r²SCAN run on Zn/Ti co-substituted wurtzite GaN with cation-site fractions of 8.33% Zn and 8.33% Ti, (0001) film, -2% epitaxial strain, one Ga₄₀Zn₄Ti₄N₄₈ SQS supercell (remark: the same calculation in r2SCAN+rVV10 missed its lab check) finished: high-frequency relative permittivity ε_∞ perpendicular to c = 5.63, high-frequency relative permittivity ε_∞ along c = 6.08
r²SCAN run on low-density amorphous InGaZnO₄ (5.53 g/cm³), In atom (with a share of the trapped electrons; neighbours O at 2.13, 2.18, 2.24 and 2.26 Å; nearest metal In at 2.81 Å; 3.74 Å from the defect) at interstitial H (charge -1; as a hydroxyl; nearest metals Zn at 2.3 Å, In at 2.5 Å, In at 2.6 Å, In at 3.0 Å and Ga at 3.5 Å) (remark: such values missed their lab check, which had only other elements; a learned potential made the glass; metals trap two of the electrons, and in HSE06 such forms are almost never as stable as charge +1; includes a lasting rearrangement of the glass; the sign means little, as η is near 1) finished: ¹¹⁵In nuclear quadrupole coupling constant (C_Q) = 192 MHz, quadrupolar asymmetry parameter η_Q = 0.97
r²SCAN run on rock salt GaN with Lu on 8.33% of the cation sites, stress-free, one quasi-random Ga44Lu4N48 cell (remark: the same calculation in r2SCAN+rVV10 missed its lab check) finished: total energy difference with respect to the wurtzite phase = 803.2 meV per formula unit
r²SCAN run on monoclinic hafnium(IV) oxide, Si–O complex (Si_Hf–Oᵢ), charge -2, at a 3-fold site of O, C1 symmetry, local vibrational mode: the 3rd highest of 3 (remark: its lab check passed, but had no case like this; may lie within the host's longitudinal optical band) finished: harmonic vibrational frequency = 843 cm^-1, harmonic vibrational frequency with silicon-30 substituted for the defect's silicon-28 atom = 837 cm^-1
PBE0-D3(BJ) run on the gas-phase reaction Si(iPr)(NMe2)3 → Si(NMe2)3 + iPr finished: d_reactant(Si-C), leaving ligand = 1.888 Å, summed Wiberg-Mayer bond order to the departing ligand = 0.81, k_rel (relaxed force constant) of the bond undergoing dissociation = 266 N/m, QTAIM charge of the leaving ligand in the reactant = -0.70 e, electronic dissociation energy to frozen fragments = 396 kJ/mol
r2SCAN+rVV10 run on Pca2₁ ZrO₂ with 6.25% In on cation sites, compensated by vacancies on 1.56% of O sites, stress-free, Zr₃₀In₂O₆₃ SQS supercell, one configuration (remark: not checked against measurements) finished: average high-frequency dielectric constant ε_∞ = 5.00
scalar-relativistic r2SCAN run on isolated neutral Mo–Re diatomic system, lowest electronic state found, relative to the separated-atom limit (remark: not checked against measurements) finished: interatomic potential energy U(r) at r = 0.35 Å = 10528.0 eV, interatomic potential energy U(r) at r = 0.4 Å = 7216.2 eV, interatomic potential energy U(r) at r = 0.45 Å = 5040.1 eV, interatomic potential energy U(r) at r = 0.5 Å = 3549.5 eV, interatomic potential energy U(r) at r = 0.6 Å = 1886.9 eV, interatomic potential energy U(r) at r = 0.7 Å = 1078.5 eV
r2SCAN-D4//ωB97X-D3(BJ) run on gaseous NbFCl⁻, triplet, anion of: chlorofluoroniobium (remark: the singlet is spin-contaminated, so the true gap is probably about twice this; a ground state's spin is unsure) finished: electronic energy of the singlet state with respect to the triplet state = -0.01 eV
scalar-relativistic r2SCAN run on isolated neutral Lu–W diatomic system, lowest-energy state found, classical scattering from the repulsive branch, W incident on Lu at rest, as a function of laboratory energy (remark: not checked against measurements) finished: stopping cross section due to elastic nuclear collisions at 205 eV = 510 eV Å², stopping cross section due to elastic nuclear collisions at 615 eV = 1040 eV Å², stopping cross section due to elastic nuclear collisions at 2051 eV = 2120 eV Å², stopping cross section due to elastic nuclear collisions at 6152 eV = 3810 eV Å²
r2SCAN+rVV10 run on a-SiO₂ with a surface OH coverage of 4.1 per nm², reaction O-H* + Hf(MeCp)2Me(OMe) → O-Hf(MeCp)2Me* + MeOH (Hf(MeCp)2Me(OMe) = methoxo(methyl)bis(methylcyclopentadienyl)hafnium) at a full inhibitor layer of bis(dimethylamino)dimethylsilane (bound by SiMe2(NMe2)2 + H* → SiC4H12N* + C2H7N; 2.1 per nm²), supercell area of 1.45 nm² (remark: one patch of a glass that a learned potential made; the slab has a lower form) finished: d_short(H-O) of the reacting pairs at the TS = 1.06 Å, longer active H-O distance in the transition state = 1.38 Å, d_short(Hf-O) of the reacting pairs at the TS = 2.18 Å, longer active Hf-O distance in the transition state = 2.62 Å
PBEsol on r2SCAN geometries run on TiAl₃ (titanium trialuminide) in I4/mmm, Sn atom occupying a Ti lattice site (Sn_Ti) (remark: not checked against measurements) finished: Sn impurity formation energy, referenced to bulk Sn and bulk Ti = 3.04 eV
r2SCAN-D4//ωB97X-D3(BJ) run on the gas-phase dissociative electron attachment e⁻ + GeMe2(vinyl) → GeMe(vinyl)⁻ + CH3 (remark: not checked against measurements) finished: 0 K thermochemical threshold energy = 1.04 eV
LAK on r2SCAN geometries run on amorphous In-Ga-Zn-O (In:Ga:Zn = 3:1:1), metal with a share of the trapped electrons at interstitial H (charge -1; with two electrons trapped on metals) (remark: such values missed their lab check, which had only other elements; a learned potential made the glass; most sites may ionize in a larger cell; most sites include a lasting rearrangement of the glass; most sites are probably less stable than at charge +1) finished: mean absolute nuclear quadrupole coupling constant C_Q of indium-115 across 17 sites where that atom is indium = 285 MHz, lower end of the range of ¹¹⁵In C_Q magnitudes at 17 indium sites = 132 MHz, upper end of the range of ¹¹⁵In C_Q magnitudes at 17 indium sites = 463 MHz, spread (1 s.d.) in the absolute value of the nuclear quadrupole coupling constant C_Q of ¹¹⁵In among 17 sites where the atom is indium = 105 MHz, ¹¹⁵In C_Q magnitude (mean of the 4 sites with 3 O neighbors) = 354 MHz, ¹¹⁵In C_Q magnitude (mean of the 8 sites with 4 O neighbors) = 315 MHz
HSE06 on r2SCAN geometries run on amorphous Ga-Zn oxide (Ga:Zn = 5:1), O atom (neighbours Ga at 1.81 Å (which has 4 O), Ga at 1.84 Å (4 O), Zn at 2.12 Å (5 O); 2.68 Å from the defect) at an O vacancy holding one H (charge +1; as H on metal; the missing O was bonded to 3 Ga; nearest metals Ga at 2.0 Å, Ga at 2.4 Å, Ga at 2.5 Å, Ga at 3.1 Å and Zn at 3.5 Å) (remark: such values missed their lab check; a learned potential made the glass) finished: ¹⁷O C_Q = 5.33 MHz, quadrupolar asymmetry parameter η_Q = 0.63
RPBE//rev-vdW-DF2 run on reaction TiF4* + Al* → TiF3* + AlF* on Al-terminated γ-TiAl(110) (remark: the saddle is only one stage's, and another may be higher; DFT didn't follow the whole path) finished: E_TS − E_IS, with the reactants adsorbed separately as the initial state = 0.49 eV
HSE06 run on monoclinic zirconium(IV) oxide in P2₁/c, O–O complex (Oᵢ–Oᵢ), charge +1, spin 1/2, about C1 symmetry, nucleus: O with 1 O at 1.36 Å and 3 Zr at 2.20 to 2.39 Å, 1.36 Å from the atom with the most spin finished: p-projected spin magnetization within the atom's PAW sphere = 0.132 electrons